DFT results

Q: What does rev-vdW-DF2//r2SCAN+rVV10 give for the reaction GeCl2(g) + H* → GeHCl2* (insertion in a surface bond) at a surface Ge atom next to Ge on H-covered Si(001)-2×1 (2.36 nm² cell) (remark: not checked against measurements)?
A: The adsorption energy E_ads of the reactant (negative = exothermic) is -0.61 eV and the E_rxn of the product vs. separated reactants is -0.88 eV.

Q: What does scalar-relativistic r2SCAN give for a single gas-phase pair of neutral Ca and Tc atoms (lowest electronic state found, positive if the Tc end is positive)?
A: The dipole moment with the atoms 1.2 Å apart is 0.83 D, the dipole moment with the atoms 1.3 Å apart is 0.16 D, the dipole moment with the atoms 1.4 Å apart is -0.58 D, the dipole moment with the atoms 1.5 Å apart is -1.32 D, the dipole moment with the atoms 1.6 Å apart is -2.00 D and the dipole moment with the atoms 1.8 Å apart is -4.65 D.

Q: What does hybrid DFT (HSE06) give for missing oxygen atom in an amorphous InGaZnO4 network quenched at 3 K/ps (mean over sites) (remark: a learned potential made the glass; not checked against measurements)?
A: The lowest single-hop barrier, charge +2, vacancy moving is 0.68 eV.

Task: estimate the transition-state theory on optB88-vdW//r2SCAN+rVV10 result for MoO2Cl2 adsorbed on a full inhibitor layer of acetylacetone (enol) (bound by Hacac + NH2* → C5H7O2* + NH3; 3.4 per nm²) on a-Si3N4 surface bearing 4.3 NH2 groups and 4.3 NH groups per nm² (1.16 nm² cell, gas at 10 Pa) (remark: not checked against measurements; one patch of a glass that a learned potential made; the slab has a lower form; with estimated vibrations).
Answer: log10 of the equilibrium fractional coverage by the intact molecule at 400 °C, ignoring reactions -6.7

Task: estimate the r2SCAN+rVV10 result for the reaction Ga(CH3)3(g) → Ga(CH3)2* + CH3* (dissociative adsorption; Ga(CH3)2 goes to the N atom and CH3 to the Ga atom) at two bonded surface atoms (bare Ga and bare N) on clean Al0.25Ga0.75N(10-10) (1.29 nm² cell) (remark: one random arrangement of the alloy).
Answer: formed Ga-N bond length in the final state (FS) 1.91 Å and formed C-Ga bond length in the final state (FS) 1.97 Å

Q: What does RPBE ΔSCF on r2SCAN+rVV10 geometries give for a C atom (in C2H7N, which has no bond to the surface; bonded to 3 H and N; one of 2 alike) of reacted Sn(NMe2)4 (split into C6H18N3Sn (on Ru) and C2H7N (with H from the slab, with no bond to the surface)) on H-covered Ru(0001) (θ = 1 ML, fcc sites) (coverage 0.99 per nm²) (remark: not checked against measurements; other products may be lower; a charge-transfer final state, so the main line may lie higher)?
A: The work-function-corrected C 1s binding energy shift (adsorbate-free surface Φ added) from C bonded to 3 H and N in tetrakis(dimethylamido)tin(IV) vapour is -0.65 eV.

Task: estimate the rev-vdW-DF2//r2SCAN+rVV10 result for the reaction Cl* + SiMe3* → SiMe3Cl (ligand's removal by a reducing agent's fragment; following SiMe3Cl → SiMe3* + Cl*; the grafted Si is bonded to one Pt of the surface) on Pt(111) surface, no adsorbates or surface termination groups (1.07 nm² cell) (remark: not checked against measurements; its electronic state is in doubt).
Answer: E_rxn to fully separated products 1.06 eV, E_rxn, adsorbed final state, no desorption 0.45 eV and E_des of the gaseous product 0.61 eV

Q: What does PBE0-D3(BJ) give for the gas-phase reaction Nb(NtBu)Cl3 → Nb(NtBu)Cl2 + Cl (remark: not checked against measurements)?
A: The enthalpy of bond dissociation at 298 K is 444.9 kJ mol⁻¹ and the reaction entropy at a temperature of 298 K and a pressure of 1 bar is 164 J/(mol K).

Q: What does r2SCAN+rVV10//rev-vdW-DF2 give for the reaction Ti(CH3CH(CH2)CH3)CpCl2* → Ti(CH3C(CH2)CH3)CpCl2* + H* on Al-terminated Al3Ti(110) (remark: the same calculation in rev-vdW-DF2 missed its lab check; the barrier may be too low, as DFT didn't follow the whole path)?
A: The activation energy from the adsorbed reactant is 0.74 eV.

Q: What does vdW-DF2 give for HNMe2 adsorbed on θ-TaN(0001), with a full layer of NH in the places of the next N (coverage 1.12 per nm², intact) (remark: not checked against measurements; an idealized termination)?
A: The E_ads (negative for stable adsorption) is -0.35 eV.

Task: estimate the PBEsol ΔSCF on r2SCAN+rVV10 geometries result for a surface Ir atom (bonded to 9 Ir, and to S of the adsorbate; 0.1 Å above the adsorbate-free surface's top heavy atom; one of 2 alike) beside intact adsorbed SO2 on bare Ir(111) (coverage 0.98 per nm²).
Answer: binding energy Eb of the iridium 4f7/2 level with respect to the Fermi energy after calibration to one experimental line 60.54 eV and ΔEB(Ir 4f7/2) relative to the substrate line -0.27 eV

Task: estimate the DFT (r2SCAN) result for polar orthorhombic (Pca21) ZrO2 with Y on 12.5% of the cation sites, Ti on 6.25% of the cation sites and compensating vacancies on 3.12% of the O sites (stress-free, one quasi-random Zr26Y4Ti2O62 cell) (remark: not checked against measurements; the polar phase is strongly distorted).
Answer: bulk modulus (Voigt–Reuss–Hill average) 200 GPa and Hill average of the shear modulus, μH 86 GPa

Q: What does r2SCAN-D4//ωB97X-D3(BJ) give for the gas-phase ion-pair formation e⁻ + toluene → C7H7⁺ (SMILES Cc1[c]cccc1) + H⁻ + e⁻ (remark: not checked against measurements)?
A: The 0 K thermochemical threshold energy is 11.85 eV.

Task: estimate the DFT (r2SCAN) result for cleavage through a sheet of Al on Cu sites in the (111) plane of Cu [Fm-3m] (4.52 Al per nm² or 1 per 4 primitive cells of the plane, neutral cell, cut between atomic planes 2.06 Å apart).
Answer: traction at a rigid opening displacement of 0.25 Å 18.4 GPa, traction at a rigid opening displacement of 0.45 Å 21.7 GPa, traction at a rigid opening displacement of 0.65 Å 20.6 GPa, traction at a rigid opening displacement of 0.9 Å 17.0 GPa, traction at a rigid opening displacement of 1.4 Å 9.99 GPa and traction at a rigid opening displacement of 2.2 Å 3.40 GPa

Task: estimate the transition-state theory on r2SCAN+rVV10 result for the reaction PH2(tBu) → C4H10P* + H* (by P-H scission, with the H going to the surface's O, opening one of the surface's Si-O bonds; PH2(tBu) = (tert-butyl)phosphine) on methylated a-SiO2 slab modeling SiOCH, bearing 2.8 Si-CH3 groups and 1.4 OH groups per nm² (1.45 nm² cell, gas at 10 Pa) (remark: this method missed its lab check on sticking probabilities; one patch of a glass that a learned potential made; the product can fall back, so it assumes a further step that takes 1 s; the slab may have a lower form; with estimated vibrations).
Answer: log10 of the site-normalised net rate (s⁻¹) at 150 °C, parallel reactions not considered -34.5, log10 of the site-normalised net rate (s⁻¹) at 250 °C, parallel reactions not considered -30.7, log10 of the site-normalised net rate (s⁻¹) at 350 °C, parallel reactions not considered -28.0 and log10 of the site-normalised net rate (s⁻¹) at 450 °C, parallel reactions not considered -26.1

Task: estimate the ωB97M-V//PBE0-D3(BJ) result for the gas-phase reaction Ta(NtBu)(NMe2)3 + NH3 → Ta(NtBu)(NH2)(NMe2)2 + HNMe2 (remark: not checked against measurements).
Answer: enthalpy change of the reaction at 298 K 11.8 kJ mol⁻¹, ΔGr at 298 K and 1 bar 0.0 kJ mol⁻¹, ΔGr at 500 K and 1 bar -9 kJ mol⁻¹ and ΔGr at 700 K and 1 bar -18 kJ mol⁻¹